Calculated properties

Q: What does r²SCAN give for the (310) surface of Fe4CoSiB2 (space group I4/mcm, No. 140)?
A: The surface energy is 2.4 J/m2.

Task: estimate the r2SCAN+rVV10 result for Ni3CuBe2 (space group P4/mmm, No. 123).
Answer: volume 9 Å³/atom

Q: What does GGA-PBEsol give for CrB-type scandium monosilicide?
A: The energy of formation is -0.9 eV/atom.

Task: estimate the r²SCAN result for rhombohedral BiAlO3 (space group R3c, No. 161).
Answer: lattice thermal conductivity in its best direction at 300 K by the Boltzmann equation in r2SCAN 5.09 W/(m K)

Q: What does r2SCAN+U give for Cu6CoO8Cl (space group Fm-3m, No. 225)?
A: The bulk modulus is 163 GPa.

Task: estimate the r²SCAN result for AlZr3N2 (space group P63/mmc).
Answer: density 6.11 g/cm³, energy above competing phases 46 meV/atom, cohesive energy 6.48 eV/atom and states at Fermi level 0.39 per eV per atom

Task: estimate the r²SCAN result for Sc2CS (space group R-3m, No. 166).
Answer: bulk modulus 132 GPa

Q: What does DD-r2SCANH with spin-orbit coupling give for Zn2SiSe4 (space group I-42m, No. 121)?
A: The excess of the least direct gap over the band gap by DD-r2SCANH is 0.02 eV.

Q: What does r2SCAN+rVV10 give for TlCuHfS3 (space group Cmcm)?
A: The density is 7.18 g/cm³, the energy above competing phases is -74 meV/atom and the cohesive energy is 4.91 eV/atom.

Q: What does r2SCAN, with independent particles give for LiSr2Ge (space group R3m, No. 160)?
A: The film's extinction coefficient k at 365 nm is 1.69 and the film's refractive index n at 365 nm is 1.44.

Q: What does r²SCAN give for chalcopyrite CuAlSe2 (space group I-42d)?
A: The lattice thermal conductivity along a at 300 K by the Boltzmann equation in r2SCAN is 5.54 W/(m K), the lattice thermal conductivity along b at 300 K by the Boltzmann equation in r2SCAN is 5.54 W/(m K), the lattice thermal conductivity along c at 300 K by the Boltzmann equation in r2SCAN is 6.12 W/(m K), the free path beyond which half of the heat is carried at 300 K by the Boltzmann equation in r2SCAN is 145.0 nm, the mean lattice thermal conductivity with one isotope of each element at 300 K by the Boltzmann equation in r2SCAN is 5.78 W/(m K) and the share of the heat-carrying phonons' scattering that is by four-phonon collisions at 300 K by the Boltzmann equation in r2SCAN is 14.4 %.

Task: estimate the r2SCAN+rVV10 result for K2Cr3Te6 (space group C2/m, No. 12) (remark: the magnetic order is undecided).
Answer: net moment 0.8 μB/atom